How well do first-principles methods describe Ca3Al2Si3O12 (Ia-3d)?

Lattice thermal conductivity at 300 K: lab: 5.32 W/(m K) (thermal conductivity, grossular, normal conditions) | calculated: Boltzmann equation in PET-MAD, on a structure that the potential relaxed and DFT didn't, by the Boltzmann equation in a learned potential 10.05 W/(m K)